## Co1 Fe1 (No. 123)
BLYP results
magnetic moment: 2.0 μB per atom
expt.: Co1 Fe1 (Pm-3m): saturation moment per atom 2.5 μB (0 K)

## alpha-GeTe (No. 160), (11-20) biaxial strain, ε = -0.8%
DFT (PBEsol) results
remark: doubtful: the gap is so narrow that the bands may be inverted
hole mass (harmonic mean over directions): 0.123 m_e
expt.: GeTe (R3m): hole mass 0.3 m_e (2e+20 carriers per cm³, density-of-states)

## La2 O6 Sc1 Y1 (No. 164)
r2SCAN meta-GGA results
volume: 16 Å³ per atom

## orthorhombic ZnSiN2 (Pna21)
DFT (PBE) results
longest distance from Si to its first shell of neighbours: 1.765 Å

## cubic CsSnCl3 (Pm-3m)
DFT (PBEsol) results
elastic constant C44: 5.67 GPa
Poisson's ratio (Hill average): 0.317
longitudinal speed of sound in a polycrystal: 3.371 km/s
transverse speed of sound in a polycrystal: 1.746 km/s
elastic Debye temperature: 181.1 K

## fluorite-type CoSi2 (No. 225), (001) biaxial strain, ε = +1.5%
r2SCAN meta-GGA results
density of states within about 0.2 eV of the Fermi level: 0.336 states/eV per atom
mean Fermi velocity: 7.644 10⁵ m/s

## Pb6 S5 Se1 (No. 12), (010) biaxial strain, ε = -0.75%
DFT (PBE) results
lattice constant a: 7.346 Å
lattice constant b: 12.90 Å
lattice constant c: 7.347 Å
density: 7.503 g/cm³
mean distance to the nearest neighbour: 2.984 Å
shortest distance from S to its first shell of neighbours: 2.943 Å

## ordered SnS1.25Se0.75 (No. 8), -1.5% biaxial (001) strain at constant perpendicular cell length
DFT (PBE) results
energy relative to the unstrained cell: 3.367 meV/atom
mean in-plane stress, positive in tension: -1.424 GPa